rMS-RPBEl gives Ti₅Ta₂ (space group I4/mmm) a mean atomic volume of 17.5 A^3/atom.
r²SCAN gives AlInCa (space group P6̄2m) a phonon-induced electrical resistivity parallel to the basal plane at 300 K of 52.47 μΩ·cm, a c-axis ρ_e-ph at 300 K of 24.93 μΩ·cm, an electron-phonon coupling constant λ of 0.423 and a mean free path of electrons at 300 K of 7.214 nm.
LDA predicts that ZnCo₄Cr₃ (space group R3̄m) has a DOS within ~0.2 eV of E_F of 1.015 states/eV per atom, a spin polarisation near the Fermi level of 86.30 % and a max. atomic spin moment m_s of 1.461 μ_B.
HSE06 gives YCuAg (space group Cmcm) a mean atomic volume of 20.1 A^3/atom.